{"formula": "ordered Mg₀.₇₅Cd₀.₂₅Te", "sg": "P4̄3m", "case": "Ag-for-Mg substitution, ordered alloy", "xc": "r2SCAN+rVV10", "remark": "this charge state isn't settled", "Bader charge of the Ag atom (defect charge +1) [e]": 0.19}
{"formula": "ferroelectric lithium niobate", "case": "Ag-for-Nb substitution", "xc": "r2SCAN", "remark": "this charge state isn't settled", "Bader charge of the Ag atom (defect charge -2) [e]": 1.31}